DFT results

When Nb on Zn's site in wurtzite ZnO (space group P63mc) (charge +3, no free-carrier scattering, 1e20 defects/cm³, averaged over directions) is calculated with PBEsol (partly with r2SCAN force constants) + T-matrix and Boltzmann transport (remark: the same calculation in r2SCAN missed its lab check on dopants that give free carriers; the defect's scattering is probably a little low; the change in the bonds probably reaches beyond the atoms calculated), the 300 K lattice thermal conductivity with phonon MFPs boundary-limited to 20 nm is 7.22 W m⁻¹ K⁻¹, the 300 K lattice thermal conductivity with phonon MFPs boundary-limited to 100 nm is 11.6 W m⁻¹ K⁻¹ and the 300 K lattice thermal conductivity with phonon MFPs boundary-limited to 1000 nm is 17.2 W m⁻¹ K⁻¹.

When interstitial Ta in 3C-SiC (space group F-43m) (charge +3, no free-carrier scattering) is calculated with r2SCAN + T-matrix and Boltzmann transport (remark: this method missed its lab check on dopants that give free carriers; the defect's scattering is probably a little low; may not be converged in the phonon mesh; rough, as it's largely extrapolated to long waves), the lattice thermal conductivity at room temperature for a defect concentration of 1 × 10²¹ cm⁻³ is 31.1 W m⁻¹ K⁻¹.

When interstitial C in c-boron nitride (net charge: +1, unpaired electrons: 1, free-carrier scattering omitted) is calculated with PBEsol (partly with r2SCAN force constants) + T-matrix and Boltzmann transport (remark: the same calculation in r2SCAN missed its lab check on dopants that give free carriers; the defect's scattering is probably a little low; leaves out scattering by the defect's spin or reorientation; from a small supercell, whose images affect the defect strongly), the lattice contribution to the thermal conductivity at room temperature with 1 × 10¹⁷ defects per cm³ is 866 W m⁻¹ K⁻¹, the κ$_{ph}$ (T = 300 K, n$_{def}$ = 1 × 10¹⁸ cm⁻³) is 844 W m⁻¹ K⁻¹, the lattice thermal conductivity κ$_{l}$ (300 K, 1e19 defects/cm³) is 702 W m⁻¹ K⁻¹, the k$_{ph}$ (300 K, defect conc. 1e20 cm⁻³) is 377 W m⁻¹ K⁻¹ and the lattice thermal conductivity at room temperature for a defect concentration of 1 × 10²¹ cm⁻³ is 137 W m⁻¹ K⁻¹.

When O-site N in alpha-aluminum(III) oxide (space group R-3c) (uncharged, spin moment 1 μ$_{B}$ per defect, 1e20 defects per cm³) is calculated with PBEsol (partly with r2SCAN force constants) + T-matrix and Boltzmann transport (remark: the same calculation in r2SCAN missed its lab check; leaves out scattering by the defect's spin or reorientation), the 300 K lattice thermal conductivity k$_{⊥c}$ is 35.1 W m⁻¹ K⁻¹ and the lattice thermal conductivity along the c axis at room temperature is 35.8 W m⁻¹ K⁻¹.

We ran HSE06 (partly with r2SCAN force constants) + T-matrix and Boltzmann transport on a substitutional H impurity in diamond (carbon) (q = -1, spin moment 2 μB, H relaxed off-site, defect density 1e20 cm⁻³, without phonon-carrier scattering) (remark: the same calculation in r2SCAN missed its lab check on dopants that give free carriers; leaves out scattering by the defect's spin or reorientation; from a small supercell, whose images affect the defect strongly) and found that its 300 K lattice thermal conductivity with phonon MFPs boundary-limited to 20 nm is 64.5 W m⁻¹ K⁻¹, its 300 K lattice thermal conductivity with phonon MFPs boundary-limited to 100 nm is 179 W m⁻¹ K⁻¹ and its 300 K lattice thermal conductivity with phonon MFPs boundary-limited to 1000 nm is 408 W m⁻¹ K⁻¹.

When a vacancy on Mg's site in rock-salt magnesium monoxide (q = -2, n$_{def}$ = 1 × 10²⁰ cm⁻³, no scattering by free carriers) is calculated with HSE06 (partly with r2SCAN force constants) + T-matrix and Boltzmann transport (remark: the same calculation in r2SCAN missed its lab check on dopants that give free carriers; the defect's scattering is probably a little low; the change in the bonds probably reaches beyond the atoms calculated; a lower structure may have been missed; this charge state may not be the stable one), the 300 K lattice thermal conductivity with phonon MFPs boundary-limited to 20 nm is 16.4 W m⁻¹ K⁻¹, the 300 K lattice thermal conductivity with phonon MFPs boundary-limited to 100 nm is 25.5 W m⁻¹ K⁻¹ and the 300 K lattice thermal conductivity with phonon MFPs boundary-limited to 1000 nm is 34.4 W m⁻¹ K⁻¹.

We ran HSE06 (partly with r2SCAN force constants) + T-matrix and Boltzmann transport on interstitial Li in monoclinic hafnium(IV) oxide (space group P2$_{1}$/c) (defect charge +1, conc. 1E20 cm-3, w/o free-carrier scattering, directional avg.) (remark: the same calculation in r2SCAN missed its lab check on dopants that give free carriers; the defect's scattering is probably a little low; the host's anharmonic force constants fit less well than usual; rough, as an atom is too loosely held to be harmonic) and found that its LTC at room temperature with the defect modelled as massless and altering only the interatomic force constants is 12.0 W m⁻¹ K⁻¹.

When Ga-site Sn in zinc-blende gallium monoarsenide (space group F-43m) (charge state +1, free-carrier scattering neglected) is calculated with r2SCAN + T-matrix and Boltzmann transport (remark: this method missed its lab check on dopants that give free carriers; the defect's scattering is probably a little low), the lattice contribution to the thermal conductivity at room temperature with 1 × 10¹⁷ defects per cm³ is 42.6 W m⁻¹ K⁻¹, the κ$_{ph}$ (T = 300 K, n$_{def}$ = 1 × 10¹⁸ cm⁻³) is 42.5 W m⁻¹ K⁻¹, the lattice thermal conductivity κ$_{l}$ (300 K, 1e19 defects/cm³) is 41.5 W m⁻¹ K⁻¹, the k$_{ph}$ (300 K, defect conc. 1e20 cm⁻³) is 34.7 W m⁻¹ K⁻¹ and the lattice thermal conductivity at room temperature for a defect concentration of 1 × 10²¹ cm⁻³ is 19.1 W m⁻¹ K⁻¹.

We ran HSE06 (partly with r2SCAN force constants) + T-matrix and Boltzmann transport on Ga-site Ta in cubic gallium monophosphide (neutral defect with 2 unpaired electrons) (remark: the same calculation in r2SCAN missed its lab check; leaves out scattering by the defect's spin or reorientation; from a small supercell, whose images affect the defect strongly) and found that its lattice contribution to the thermal conductivity at room temperature with 1 × 10¹⁷ defects per cm³ is 113 W m⁻¹ K⁻¹, its κ$_{ph}$ (T = 300 K, n$_{def}$ = 1 × 10¹⁸ cm⁻³) is 104 W m⁻¹ K⁻¹, its lattice thermal conductivity κ$_{l}$ (300 K, 1e19 defects/cm³) is 74.2 W m⁻¹ K⁻¹, its k$_{ph}$ (300 K, defect conc. 1e20 cm⁻³) is 37.6 W m⁻¹ K⁻¹ and its lattice thermal conductivity at room temperature for a defect concentration of 1 × 10²¹ cm⁻³ is 14.8 W m⁻¹ K⁻¹.

We ran HSE06 (partly with r2SCAN force constants) + T-matrix and Boltzmann transport on interstitial Li in wurtzite aluminium nitride (defects of charge +1, no scattering by free electrons or holes, mean over crystal directions) (remark: the same calculation in r2SCAN missed its lab check on dopants that give free carriers; the defect's scattering is probably a little low) and found that its lattice contribution to the thermal conductivity at room temperature with 1 × 10¹⁷ defects per cm³ is 340 W m⁻¹ K⁻¹, its κ$_{ph}$ (T = 300 K, n$_{def}$ = 1 × 10¹⁸ cm⁻³) is 338 W m⁻¹ K⁻¹, its lattice thermal conductivity κ$_{l}$ (300 K, 1e19 defects/cm³) is 322 W m⁻¹ K⁻¹, its k$_{ph}$ (300 K, defect conc. 1e20 cm⁻³) is 241 W m⁻¹ K⁻¹ and its lattice thermal conductivity at room temperature for a defect concentration of 1 × 10²¹ cm⁻³ is 121 W m⁻¹ K⁻¹.

When Hf on Zn's site in ZnInGaO4 (space group R3m) (ordered model, charge +2, no free-carrier scattering, 1e20 defects/cm³, averaged over directions) is calculated with HSE06 (partly with r2SCAN force constants) + T-matrix and Boltzmann transport (remark: the same calculation in r2SCAN missed its lab check on dopants that give free carriers; the defect's scattering is probably a little low; the real, disordered material conducts heat much less well), the lattice thermal conductivity κ$_{L}$ at room temperature including only the force-constant perturbation of the defect is 22.9 W m⁻¹ K⁻¹.

When Al-site Hf in zinc-blende aluminium arsenide (q = +1, n$_{def}$ = 1 × 10²⁰ cm⁻³, no scattering by free carriers) is calculated with r2SCAN + T-matrix and Boltzmann transport (remark: this method missed its lab check on dopants that give free carriers; the defect's scattering is probably a little low), the lattice thermal conductivity κ$_{L}$ at room temperature including only the force-constant perturbation of the defect is 45.0 W m⁻¹ K⁻¹.

When Ga-site Zr in monoclinic gallium sesquioxide (octahedral Ga site, +1 charge state, free-carrier scattering neglected, defect concentration 1×10²⁰ cm⁻³, directionally averaged) is calculated with PBEsol (partly with r2SCAN force constants) + T-matrix and Boltzmann transport (remark: the same calculation in r2SCAN missed its lab check on dopants that give free carriers; the defect's scattering is probably a little low), the lattice thermal conductivity κ$_{L}$ at room temperature including only the force-constant perturbation of the defect is 14.9 W m⁻¹ K⁻¹.

We ran HSE06 (partly with r2SCAN force constants) + T-matrix and Boltzmann transport on interstitial P in cubic boron monoarsenide (q = -1, n$_{def}$ = 1 × 10²⁰ cm⁻³, no scattering by free carriers) (remark: the same calculation in r2SCAN missed its lab check on dopants that give free carriers; from a small supercell, whose images affect the defect strongly) and found that its 300 K lattice thermal conductivity with phonon MFPs boundary-limited to 20 nm is 17.0 W m⁻¹ K⁻¹, its 300 K lattice thermal conductivity with phonon MFPs boundary-limited to 100 nm is 39.3 W m⁻¹ K⁻¹ and its 300 K lattice thermal conductivity with phonon MFPs boundary-limited to 1000 nm is 71.4 W m⁻¹ K⁻¹.

We ran r2SCAN + T-matrix and Boltzmann transport on a vacancy on Ge's site in zinc-blende GeSi (space group F-43m) (ordered model, charge +2, no free-carrier scattering, 1e20 defects/cm³) (remark: this method missed its lab check on dopants that give free carriers; the real, disordered material conducts heat much less well; a lower structure may have been missed; this charge state may not be the stable one; rough, as an atom is too loosely held to be harmonic; sensitive to a small gap between the defect's levels) and found that its 300 K lattice thermal conductivity with phonon MFPs boundary-limited to 20 nm is 6.02 W m⁻¹ K⁻¹, its 300 K lattice thermal conductivity with phonon MFPs boundary-limited to 100 nm is 9.59 W m⁻¹ K⁻¹ and its 300 K lattice thermal conductivity with phonon MFPs boundary-limited to 1000 nm is 13.6 W m⁻¹ K⁻¹.